DFT results

TiN(111), with a full layer of F in the places of the next N, reaction F* + MoO2Cl2 → MoO2FCl2* (bound by one of its O in the place of that F), 0.93 nm² cell / r²SCAN+rVV10 (remark: this method missed its lab check on barriers; a higher saddle may lie on the way; includes a rearrangement of the surface; the saddle may be that of another motion) / activation energy from the adsorbed state: 0.02 eV